{"compound": "amorphous Si₃N₄ with surface densities of 4.3 NH₂ and 4.3 NH per nm²", "system": "bis(ethylbenzene)molybdenum adsorbed on a full inhibitor layer of butanal (bound by butanal → C4H8O*; 0.9 per nm²), 1.16 nm² of surface per supercell", "method": "HSE06-D3(BJ)//r2SCAN+rVV10", "remark": "not checked against measurements; crowded by its periodic images; one patch of a glass that a learned potential made; the slab has a lower form", "molecular adsorption energy (negative if bound) [eV]": -1.27}
{"compound": "amorphous SiO₂ with 4.1×10¹⁴ OH/cm²", "system": "MoCl5 adsorbed on a full inhibitor layer of 1,2,4-triazole (bound by triazole + OH* → C2H2N3* + H2O; 3.4 per nm²), 1.45 nm² of surface per supercell", "method": "optB88-vdW//r2SCAN+rVV10", "remark": "not checked against measurements; one patch of a glass that a learned potential made; the slab has a lower form", "molecular adsorption energy (negative if bound) [eV]": -1.56}
{"compound": "Si₀.₅Ge₀.₅(100)-2×1 surface with one hydrogen atom bonded to each end of every dimer", "system": "(dimethylamino)trimethylsilane adsorbed, 1.22 nm² of surface per supercell", "method": "optB88-vdW//r2SCAN+rVV10", "remark": "not checked against measurements; one random arrangement of the alloy", "molecular adsorption energy (negative if bound) [eV]": -0.62}
{"compound": "clean W(110) surface", "system": "NH3 adsorbed on a full inhibitor layer of butanethiol (bound by BuSH → C4H9* + S* + ½ H2; 2.7 per nm²), 1.48 nm² of surface per supercell", "method": "rev-vdW-DF2//r2SCAN+rVV10", "remark": "r2SCAN+rVV10 missed its lab check on layers' densities and losses; includes a rearrangement of the surface", "molecular adsorption energy (negative if bound) [eV]": -0.31}
{"compound": "amorphous Al₂O₃ with 7.2×10¹⁴ OH/cm²", "system": "bis(ethylcyclopentadienyl)ruthenium adsorbed on a full inhibitor layer of acetylacetone (enol) (bound by Hacac + OH* → C5H7O2* + H2O; 3.6 per nm²), 1.11 nm² of surface per supercell", "method": "HSE06-D3(BJ)//r2SCAN+rVV10", "remark": "not checked against measurements; crowded by its periodic images; one patch of a glass that a learned potential made; the slab has a lower form", "molecular adsorption energy (negative if bound) [eV]": -0.76}
{"compound": "amorphous HfO₂ with 6.7×10¹⁴ OH/cm²", "system": "(ethylcyclopentadienyl)(pyrrolyl)ruthenium adsorbed, 1.19 nm² of surface per supercell", "method": "ωB97M-V//r2SCAN+rVV10", "remark": "not checked against measurements; one patch of a glass that a learned potential made", "molecular adsorption energy (negative if bound) [eV]": -2.03}
{"compound": "clean Mo(110) surface", "system": "triethylaluminium adsorbed on a full inhibitor layer of butanethiol (bound by BuSH → C4H9S* + ½ H2; 5.9 per nm²), less one molecule per cell,, 1.54 nm² of surface per supercell", "method": "rev-vdW-DF2//r2SCAN+rVV10", "remark": "not checked against measurements", "molecular adsorption energy (negative if bound) [eV]": -0.53}
{"compound": "clean Ru(0001) surface", "system": "bis(ethylcyclopentadienyl)ruthenium adsorbed on a full inhibitor layer of butanethiol (bound by BuSH → C4H9S* + ½ H2; 5.7 per nm²), less one molecule per cell,, 1.57 nm² of surface per supercell", "method": "rev-vdW-DF2//r2SCAN+rVV10", "remark": "not checked against measurements", "molecular adsorption energy (negative if bound) [eV]": -0.61}
{"compound": "TiN(111) + 1 ML O (next-layer N sites) + 1/3 ML H (on O)", "system": "(cyclopentadienyl)tris(dimethylamido)hafnium adsorbed, 0.93 nm² of surface per supercell", "method": "RPBE//r2SCAN+rVV10", "remark": "not checked against measurements; crowded by its periodic images", "molecular adsorption energy (negative if bound) [eV]": 0.89}